Computed values

Within HSE06-D3(BJ)//r2SCAN+rVV10, the reaction Zr* + 4 F* + HCOOH(g) → Zr vacancy + ZrF3(HCOO)(g) + HF(g) at a top Zr atom (originally bonded to 6 F; already out on the surface, 6.4 Å from its lattice site) on F-terminated m-ZrO2(-111) (18.0 F nm⁻²) (after surface restructuring, in a cell of 1.33 nm²) (remark: r2SCAN+rVV10 missed its lab check on which materials etch; the surface has many rebuilt forms, and lower ones may exist; the surface is metastable, as it has a lower form) is found to have a total reaction energy per atom removed of 2.69 eV.

Within rev-vdW-DF2//r2SCAN+rVV10, the etch reaction AlF3(s) + 2 CH3COOH(g) → AlF(CH3COO)2(g) + 2 HF(g) of bulk crystalline AlF3 (R-3c) (remark: only r2SCAN+rVV10 has a lab check's verdict) is found to have a total reaction energy per atom removed of 2.54 eV.

The etch reaction GaF3(s) + Hacnac(g) → GaF2(acnac)(g) + HF(g) (acnac = 4-iminopent-2-en-2-olate) of bulk crystalline GaF3 (R-3c) was studied in r2SCAN+rVV10, where its total reaction energy per atom removed equals 1.77 eV.

Within ωB97M-V//r2SCAN+rVV10, the reaction Sc* + 3 F* + CO(g) → Sc vacancy + ScF3(CO)(g) at a top Sc atom (originally bonded to 6 F) on six-coordinated surface site of ScF3(100) (periodic surface cell, 1.62 nm² in area) (remark: not checked against measurements; includes a rearrangement of the surface; the vacancy's form may be peculiar to r2SCAN+rVV10) is found to have a total reaction energy per atom removed of 4.03 eV.

The reaction Hf* + 4 F* + 4 SiH4(g) → Hf vacancy + HfH4(g) + 4 SiH3F(g) at a top Hf atom (originally bonded to 6 F) on (-111) HfF4 (periodic surface cell, 1.78 nm² in area) was studied in HSE06-D3(BJ)//r2SCAN+rVV10 (remark: r2SCAN+rVV10 missed its lab check on which materials etch), where its total reaction energy per atom removed equals 7.61 eV.

The reaction Cu* + Cl* + N2H4(g) → Cu vacancy + CuCl(N2H4)(g) at a top Cu atom (originally bonded to 3 Cl) on CuCl(110) (1.60 nm² cell) was studied in RPBE//r2SCAN+rVV10 (remark: not checked against measurements; the whole slab distorted, so it may not be the real surface), where its total reaction energy per atom removed equals -0.01 eV.

Within RPBE//r2SCAN+rVV10, the etch reaction NiF2(s) + HI(g) → NiFI(g) + HF(g) of bulk crystalline NiF2 (P42/mnm) (remark: only r2SCAN+rVV10 has a lab check's verdict) is found to have a total reaction energy per atom removed of 0.74 eV.

Within HSE06-D3(BJ)//r2SCAN+rVV10, the reaction Cd* + 2 F* + H2(g) → Cd vacancy + CdHF(g) + HF(g) at a top Cd atom (originally bonded to 7 F) on CdF2(111) (1.50 nm² cell) (remark: r2SCAN+rVV10 missed its lab check on which materials etch) is found to have a total reaction energy per atom removed of 4.03 eV.

The etch reaction LaCl3(s) + 2 Htfac(g) → LaCl(tfac)2(g) + 2 HCl(g) (tfac = trifluoroacetylacetonate) of bulk crystalline LaCl3 (P63/m) was studied in HSE06-D3(BJ)//r2SCAN+rVV10 (remark: only r2SCAN+rVV10 has a lab check's verdict), where its total reaction energy per atom removed equals 2.79 eV.

The reaction Y* + 3 F* + 2 CH4(g) → YF(CH3)2(g) + 2 HF(g) at the added Y atom (originally bonded to 6 F) on YF3(010) + 1 YF3 unit (periodic surface cell, 1.66 nm² in area) was studied in RPBE//r2SCAN+rVV10 (remark: r2SCAN+rVV10 missed its lab check on which materials etch), where its total reaction energy per atom removed equals 7.25 eV.

Within ωB97M-V//r2SCAN+rVV10, the etch reaction SnF4(s) + 3 H2O(g) → SnF(OH)3(g) + 3 HF(g) of bulk SnF4 (I4/mmm) (remark: only r2SCAN+rVV10 has a lab check's verdict) is found to have a total reaction energy per atom removed of 2.68 eV.

The reaction Mg* + 2 F* + NMe3(g) → Mg vacancy + MgF2(NMe3)(g) at a top Mg atom (originally bonded to 5 F) on (110) MgF2 (periodic surface cell, 1.58 nm² in area) was studied in ωB97M-V//r2SCAN+rVV10 (remark: not checked against measurements), where its total reaction energy per atom removed equals 4.62 eV.

The etch reaction SrF2(s) + PMe3(g) → SrF2(PMe3)(g) of bulk crystalline SrF2 (Fm-3m) was studied in rev-vdW-DF2//r2SCAN+rVV10 (remark: only r2SCAN+rVV10 has a lab check's verdict), where its total reaction energy per atom removed equals 3.49 eV.

The reaction Zr* + 4 F* + 2 pyridine(g) → Zr vacancy + ZrF4(py)2(g) (py = pyridine) at a top Zr atom (originally bonded to 6 F) on amorphous-state ZrF4 (periodic surface cell, 1.39 nm² in area) was studied in rev-vdW-DF2//r2SCAN+rVV10 (remark: not checked against measurements; one site of one small amorphous model), where its total reaction energy per atom removed equals 0.48 eV.